DFT results

trigonal VNaCs2I6 (P-3m1), neutral native Cs interstitial, 30-atom simulation cell, with respect to the elemental phases
functional: WC
remark: doubtful: it includes the strain energy of another functional's geometry
formation enthalpy: -1.90 eV

tetragonal Zn5Pd2Ir(100) slab (I4/mmm), film thickness 9.7 Å
functional: SCAN+rVV10
remark: doubtful
DOS within ~0.2 eV of EF: 0.360 states/eV per atom

ScRuSi (P-62m), Ga substituting for Si (9-fold site), 1 in 9
functional: rMS-RPBEl
remark: doubtful: it includes the strain energy of another functional's geometry
substitution energy: 0.44 eV

Sc4ZrRu5 (P4/mmm), (110) surface, 4.5 Å film
functional: LDA
remark: doubtful: it includes the strain energy of another functional's geometry
γ_surf: 2.28 J/m^2